two-atom system of uncharged N and Sc in free space, spin-polarized (unrestricted), lowest state found by scalar-relativistic r2SCAN → Nα − Nβ at R = 1.4 Å 0.00
an adlayer of Cp on Si-terminated C54-TiSi2(111), 1.82 nm² cell by r2SCAN+rVV10//rev-vdW-DF2 (remark: not checked against measurements; lies above a mixture of thinner and denser layers in rev-vdW-DF2) → E_f per adsorbate at 2.8 nm⁻² (average, referenced to CH4(g) and H2(g)) 6.36 eV
bare W(100) surface, one impact of a neutral 15 eV He atom, target at 0 K, bombarded at normal incidence, line of incidence 0.93 Å from W in the surface plane and 1.44 Å from W 1.5 Å beneath it, depth zero at the highest host atom, negative on the vacuum side by r2SCAN molecular dynamics (remark: one trajectory, not a mean) → slab kinetic energy at 101.9 fs 0.64 eV
HfZrO4 in #7, cobalt dopant on a hafnium site (CoHf), spin state with total moment 2 μB for defect charge +1 and 3 μB for defect charge 0, metastable form of the defect at charge 0 by DD-r2SCAN (remark: the same atoms are lower as another defect; the carrier changes its orbital on the way; a real capture probably passes through an excited state; the host also self-traps holes; such barriers missed their lab check, and real ones can be far lower) → ΔEb for hole capture, q = 0 (classical, from potential energy curves along the configuration coordinate) 0.00 eV, Marcus barrier for hole capture in charge state 0 0.00 eV
gaseous SbH2I, name: dihydridoiodoantimony by ωB97X-D3(BJ) → Hirshfeld charge on Sb 0.23 e, per-atom H Hirshfeld charge -0.05 e, Hirshfeld charge on I -0.14 e
P2O5-SiO2 glass with an atomic ratio Si:P of 8:1 (model composition Si32P4O74), reaction P-O + HF → P-F + H-O of one molecule with one P-O bond, at one 1.58 Å bond picked for a low transition state, with the attacked P bonded to 4 O, and the leaving O to 1 P and 1 Si at an angle of 137° to the bond, with the molecule beside it, before it reacts by r2SCAN+rVV10 (remark: the glass is a bond-switching model) → P(attacked)–O(leaving) distance 1.57 Å, P–F_mol distance at the attacked P 3.81 Å, r(F_mol···H_transferred) 0.97 Å, distance between the leaving O and the transferred H 4.02 Å
Si(001)-(2×1) with its surface layer replaced by Ge, otherwise H-covered, reaction PHC(CH3)3* → PH2* + CH2C(CH3)2(g) (β-hydride elimination; the group's β H atom goes to the P atom that bore the alkyl) at the two atoms of one dimer (Ge-PHC(CH3)3 and Ge-H), surface cell area 2.36 nm² by transition-state theory on HSE06-D3(BJ)//r2SCAN+rVV10 (remark: not checked against measurements; a lower path may exist) → log10 of k in 1/s for the activated step at a temperature of 400 °C -5.7, log10 of k in 1/s for the activated step at a temperature of 600 °C -1.1, log10 of k in 1/s for the activated step at a temperature of 800 °C 1.8, log10 of k in 1/s for the activated step at a temperature of 1000 °C 3.8
m-HfO2, interstitial titanium (Ti_i), net magnetization 0 μB (q = +2), 1 μB (q = +1) by HISS (remark: the spin is unsure; a lower electronic state was found) → ΔQ (+2/+1) 1.84 amu^½ Å, maximum atomic displacement between charge states +2 and +1 0.13 Å
Si(100)-2×1 covered by NH2 and H (one each per dimer), same-side NH2 arrangement along the dimer row, reaction N-H* + SiH2Cl2 → N-SiH2Cl* + HCl (first ligand exchange), surface cell area 1.18 nm² by ωB97M-V//r2SCAN+rVV10 (remark: r2SCAN+rVV10 missed its lab check on barriers; a barrierless path may exist; a lower path may exist; the saddle covers only part of the step) → transition-state energy relative to an intermediate 0.31 eV, apparent activation energy (TS relative to the separated reactants) -0.16 eV, overall energy barrier including desorption (largest rise from any state to a later one) 0.51 eV
amorphous InGaZnO4, In atom (bonded to 5 O; 2.87 Å from the defect) at an O vacancy (charge 0; the missing O was bonded to 1 In, 1 Ga and 1 Zn; nearest metals Zn at 1.7 Å, Ga at 1.7 Å, In at 2.5 Å, Ga at 2.6 Å and In at 2.9 Å) by r²SCAN (remark: not checked against measurements; a learned potential made the glass; includes a lasting rearrangement of the glass; with the core hole its sign may differ) → initial-state indium 1s core-electron binding energy minus its mean value in the film without defects 0.53 eV, change in the atom's initial-state In 1s binding energy on introducing the defect -0.19 eV
substitutional nitrogen impurity (N_O) in an amorphous oxide of Ga and Zn in the atomic ratio 1:5, site: O, original coordination: 4 Zn (1.90, 1.95, 1.99, 2.06 Å) by r²SCAN (remark: a learned potential made the glass; not checked against measurements, and a related check on crystals missed; one site in one model) → E(+/−) - E_VBM 0.32 eV
BPSG dielectric containing three boron and two phosphorus atoms per 14 silicon atoms (represented by Si28B6P4O75), reaction Si-O + NH3 → Si-NH2 + H-O of one molecule with one Si-O bond, at one typical 1.61 Å bond of the attacked SiO4 unit, leaving O shared by 2 Si with a bond angle of 139°, molecule adjacent prior to reaction by r2SCAN+rVV10 (remark: the glass is a bond-switching model) → Bader effective charge of the Si being attacked 3.27 e, net Bader charge on the departing O -1.63 e, Bader charge of the nitrogen from the molecule -1.21 e, QTAIM charge of the transferred H atom 0.40 e
CH2COH* → CHCOH* + H* on Rh(111) by harmonic transition-state theory on optB88-vdW//rev-vdW-DF2 (remark: the same calculation in rev-vdW-DF2 missed its lab check on barriers) → log10 of the forward rate coefficient in s⁻¹ at 200 °C 10.2, log10 of the forward rate coefficient in s⁻¹ at 300 °C 10.7, log10 of the forward rate coefficient in s⁻¹ at 400 °C 11.1, log₁₀(k_−1/s⁻¹), reverse step, per site with θ = 1 for each reacting adsorbate, T = 300 °C 7.2
V_O–2F complex near the interface of a-Al2O3 on a-In3GaZn2O8, depth in a-In3GaZn2O8 = 2.6 Å, relative to interface 1 by HSE (remark: one site in one model; the defect moves or rebonds away from this site; a lower structure may be missing; not checked against measurements) → binding energy of 2 F atoms relative to separate interstitials 5.9 Å into amorphous In3GaZn2O8 (positive if bound), Fermi level at the amorphous In3GaZn2O8 valence-band edge 1.98 eV, binding energy relative to 2 separated F interstitials 5.9 Å deep in amorphous In3GaZn2O8 (positive for binding), with the Fermi level at the a-In3GaZn2O8 midgap 1.98 eV
α-Al2O3 in #167, carbon-vacancy pair (CO–VO), charge +1, spin 1/2, about C1 symmetry, nucleus: Al with 4 O at 1.77 to 2.03 Å and 1 C at 1.87 Å, 1.87 Å from the atom with the most spin by r2SCAN on HSE06 geometries → ²⁷Al CQ -16.4 MHz, N↑ − N↓ in the atom's Voronoi cell 0.002 electrons
clean m-ZrO2(-111), surface Zr atom (bonded to 6 O, and to O of the adsorbate; 0.8 Å below the adsorbate-free surface's top heavy atom; one of 2 alike) beside intact adsorbed acetic acid, θ = 0.75 nm⁻² by PBEsol ΔSCF on r2SCAN+rVV10 geometries (remark: its lab check passed, but had no case like this; its calibration, in a metal, may not carry over; at best metastable, as a reacted form is lower; less sure for a transition metal in a compound) → Zr 3d5/2 XPS binding energy referred to the vacuum level of the surface before adsorption and calibrated to a single measured peak 186.34 eV